First-principles data

| Formula | Space group | Functional | Result |
|---|---|---|---|
| Ba1 Mo1 N4 Zr1 | #11 | r2SCAN | m*h,b 0.63 m_0; m*h (10° off [10−1]) 7.8 m_0; m*h (5° off [101]) 31 m_0 |
| Ba1 Cu1 I1 O6 | #149 | r2SCAN | in-plane (ab) hole effective mass 10 m_0; effective mass of holes in the c direction 20 m_0 |
| RaMnP2O7 | P-1 | r²SCAN+U | m*h (4° off [110]) 22 m_0 |
| Ca2 F9 Hg1 Rb3 | #164 | r2SCAN | in-plane (ab) hole effective mass 14 m_0; effective mass of holes in the c direction 17 m_0 |
| MgTe | P63/m | r²SCAN+rVV10 | in-plane (ab) hole effective mass 3.8 m_0; effective mass of holes in the c direction 0.54 m_0 |
| Ca1 Na4 Se6 Si2 | #5 | r2SCAN | hole effective mass along a 1.1 m_0; m*h,b 5.1 m_0; effective mass of holes along c* 7.2 m_0 |
| AsOF | P21/c | r²SCAN+rVV10 | m*h,b 1.2 m_0; hole effective mass at 9° from the c* axis 1.9 m_0; hole eff. mass (9° from a) 6.2 m_0 |
| RhPS4 | P-1 | r²SCAN+rVV10 | hole effective mass along a 0.64 m_0; hole mass 6° off the (010) normal 4.2 m_0; hole effective mass at 11° from the c* axis 14 m_0 |
| 2H-chromium disulfide | - | r²SCAN+rVV10 | in-plane (ab) hole effective mass 4.5 m_0; effective mass of holes in the c direction 5.0 m_0 |
| Br3 Cl1 Tc1 | #9 | r²SCAN+rVV10 | mh* (12° from a*) 5.4 m_0; m*h,b 5.4 m_0; effective mass of holes at 12° to the c-axis 8.7 m_0 |
| C6H4CdN6O8Pb2 | #15 | r²SCAN+rVV10 | effective mass of holes at 16° to the c-axis 1.8 m_0; m*h,b 1.8 m_0; mh* (16° from a*) 7.1 m_0 |
| strontium molybdate(IV) (SrMoO3) | #2 | r²SCAN+U | hole effective mass at 42° from the c* axis 1.5 m_0; hole mass 21° off the (010) normal 1.6 m_0 |
| Cu1 Na1 O3 Ti1 | #62 | r2SCAN | m*h,b 1.0 m_0 |
| Cs3 P7 | #76 | r²SCAN+rVV10 | in-plane (ab) hole effective mass 11 m_0; effective mass of holes in the c direction 13 m_0 |
| CuAlI2Br2 | C2 | r²SCAN+rVV10 | hole effective mass along a 1.2 m_0; m*h,b 12 m_0; effective mass of holes along c* 17 m_0 |
| lead tetraborate (PbB4O7) | #31 | r2SCAN | hole effective mass along a 1.5 m_0; m*h,b 2.1 m_0; effective mass of holes in the c direction 2.5 m_0 |
| AgAuF4 | Immm | r²SCAN+rVV10 | m*h,b 3.5 m_0; hole effective mass along a 6.0 m_0 |
| K1 La1 Se4 | #125 | r²SCAN+rVV10 | in-plane (ab) hole effective mass 0.40 m_0; effective mass of holes in the c direction 27 m_0 |
| Zn2P2Se6 | R-3 | r²SCAN+rVV10 | in-plane (ab) hole effective mass 0.46 m_0 |
| ordered Hg0.5Zn0.5O | #166 | r2SCAN | in-plane (ab) hole effective mass 1.5 m_0; effective mass of holes in the c direction 1.0 m_0 |
| graftonite-type manganese(II) phosphate | #14 | r²SCAN+U | effective mass of holes in the c direction 1.2 m_0; mh* normal to the bc plane 13 m_0 |
| O6 Pd2 Sn1 | #12 | r²SCAN+rVV10 | m*h (24° off [101]) 1.6 m_0; m*h,b 4.0 m_0; m*h (17° off [10−1]) 8.1 m_0 |
| Gd3ONSe2 | C2/m | r2SCAN | m*h,b 0.94 m_0; hole eff. mass (10° from a) 1.9 m_0; hole effective mass at 10° from the c* axis 3.9 m_0 |
| LiFeHP2O7 | P-1 | r²SCAN+U | effective mass of holes in the c direction 44 m_0 |
| K2 N2 Se1 | #15 | r²SCAN+rVV10 | m*h (7° off [101]) 2.8 m_0; m*h (7° off [10−1]) 3.0 m_0; m*h,b 3.0 m_0 |
| NaH2SI | Pmma | r²SCAN+rVV10 | effective mass of holes in the c direction 1.5 m_0; m*h,b 1.5 m_0; hole effective mass along a 3.9 m_0 |
| YFeF6 | R-3 | r²SCAN+U | in-plane (ab) hole effective mass 18 m_0 |
| C28H22N4O2 | #2 | r²SCAN+rVV10 | effective hole mass mh parallel to [110] 1.6 m_0 |
| C6H20CuNiO16 | P-1 | r²SCAN+U+rVV10 | hole eff. mass (21° from a) 14 m_0; m*h (8° off [110]) 17 m_0 |
| Mo4O11 | P1 | r²SCAN+U | effective hole mass mh parallel to [110] 0.52 m_0; m*h (17° off [1−10]) 7.5 m_0; hole effective mass at 10° from the c* axis 27 m_0 |
| Mo1 O3 Y1 | #62 | r²SCAN+U | hole effective mass along a 3.6 m_0; m*h,b 3.8 m_0; effective mass of holes in the c direction 5.2 m_0 |
| C16H12CdN10O6 | #2 | r²SCAN+rVV10 | hole eff. mass (10° from a) 5.5 m_0; m*h (4° off [01−1]) 14 m_0 |